In2O3(100)/KF(100); r2SCAN+rVV10; W_sep: 0.65 J/m²; interface dipole barrier: 1.57 eV
SiTe2 in P2_1/c, no. 14, holes; HSE06 + spin-orbit coupling; largest ratio of power factor to scattering time at 300 K: 8.7 ×10¹⁰ W/(m K² s); largest ratio of power factor to scattering time at 600 K: 22 ×10¹⁰ W/(m K² s)